Simulation summary

| Compound | Symmetry | System | Functional | Mean transverse strain [%] |
|---|---|---|---|---|
| Li2TiN2 | P-3m1 | -1.2% uniaxial strain along [1-100] | r2SCAN | 0.268 |
| ordered Ge0.5Si5.5C | R3m | under uniaxial strain of -1.6% in the [0001] direction | r2SCAN | 0.349 |
| intermetallic Ta4W | R-3m | under uniaxial strain of -1.5% in the [11-20] direction | r2SCAN | 0.546 |
| Ba3OS2 | P-3m1 | under uniaxial strain of +1.6% in the [1-100] direction | HSE06 | -0.551 |
| CsAcTeSe | R3m | under uniaxial strain of +0.5% in the [11-20] direction | r2SCAN | -0.138 |
| Ru | - | under uniaxial strain of -1.5% in the [11-20] direction | r2SCAN | 0.342 |
| silver lithium lanthanum phosphide (AgLi2LaP2) | P-3m1 | under uniaxial strain of -3% in the [0001] direction | HSE06 | 0.646 |
| hafnium aluminum boride (Hf3Al2B4) | R32 | under uniaxial strain of +1.6% in the [1-100] direction | r2SCAN | -0.410 |
| delafossite CuInO2 | R-3m | +1% uniaxial strain along [0001] | r2SCAN | -0.404 |
| intermetallic W2NiAl3 | R-3m | under uniaxial strain of -4.5% in the [0001] direction | r2SCAN | 1.141 |
| intermetallic CaSn2 | P-3m1 | under uniaxial strain of +1.5% in the [11-20] direction | r2SCAN | -0.568 |
| gray As | R-3m | -1% uniaxial strain along [11-20] | r2SCAN+D3(BJ) | 0.541 |